Simulation summary

formula  symmetry  case  method  remark  result
HT-TiPtGe  Pnma  (001) in-plane biaxial strain of -1.5%  mTASK  doubtful: the average over energy may be far from the value at the Fermi level itself, and can even change the other way  density of states within about 0.4 eV of the Fermi level 0.301 states/eV per atom
Au1 Ca1 In4 Ir1 Sr1  P1  (001) in-plane biaxial strain of +1%  HSE12  -  density of states within about 0.4 eV of the Fermi level 0.361 states/eV per atom
Au2 Ba1  Cmmm  -  PBEsol  -  density of states within about 0.4 eV of the Fermi level 0.392 states/eV per atom; shear modulus (Hill average) 18.75 GPa; Young's modulus (Hill average) 50.35 GPa; Poisson's ratio (Hill average) 0.343; longitudinal speed of sound in a polycrystal 2.690 km/s; transverse speed of sound in a polycrystal 1.316 km/s
Al2 Ga1 In5 N4 Sb4  Pm  -  r2SCAN  -  density of states within about 0.4 eV of the Fermi level 0.210 states/eV per atom
Sc3TiO2  P63/mmc  at 6 GPa  r2SCAN  -  density of states within about 0.4 eV of the Fermi level 0.580 states/eV per atom
Sc9Al3O2  P-3m1  -2.4% uniaxial strain along [11-20]  r2SCAN  doubtful: the average over energy may be far from the value at the Fermi level itself, and can even change the other way  density of states within about 0.4 eV of the Fermi level 0.839 states/eV per atom
Fe5 Pt4  I4/mmm  FM spin arrangement  PBEsol  -  density of states within about 0.4 eV of the Fermi level 1.070 states/eV per atom; spin polarisation near the Fermi level -33.41 %; largest spin moment on one atom 2.741 μB
Pd1 Sb1 Se1  P213  -  AM05  -  density of states within about 0.4 eV of the Fermi level 0.418 states/eV per atom
Ge1 Te5  Cmcm  -  r2SCAN+rVV10  doubtful  density of states within about 0.4 eV of the Fermi level 0.441 states/eV per atom
SrMoO3  Imma  -1.6% biaxial strain in the (001) plane  HSE03  -  density of states within about 0.4 eV of the Fermi level 0.318 states/eV per atom; energy relative to the unstrained cell 6.591 meV/atom; mean in-plane stress, positive in tension -5.334 GPa
As1 Cu3 Te4  Pmn21  (001) in-plane biaxial strain of +1.5%  PBEsol  -  density of states within about 0.4 eV of the Fermi level 0.458 states/eV per atom; energy relative to the unstrained cell 3.616 meV/atom; mean in-plane stress, positive in tension 1.556 GPa
Pt3 S3 Se1 Te2  P3m1  33% unlike-species pairs, P3m1 ordering  r2SCAN+D3(BJ)  -  density of states within about 0.4 eV of the Fermi level 0.303 states/eV per atom
TaPd2Cu  Fmmm  -  PBEsol  doubtful: it relaxed to a cell whose proportions differ from the given one's by over 8%  density of states within about 0.4 eV of the Fermi level 0.525 states/eV per atom
Cr5 Tl1 V6  Immm  -  r2SCAN  doubtful: the average over energy may be far from the value at the Fermi level itself, and can even change the other way  density of states within about 0.4 eV of the Fermi level 0.807 states/eV per atom
Ba6Zn2HgIn3  Immm  -  r2SCAN+SOC  -  density of states within about 0.4 eV of the Fermi level 0.743 states/eV per atom
Cr1 N4 V2 W1  P3m1  14% unlike-species pairs, P3m1 ordering  r2SCAN  -  density of states within about 0.4 eV of the Fermi level 0.523 states/eV per atom; energy relative to the P-6m2 order with 18% unlike pairs 4.989 meV/atom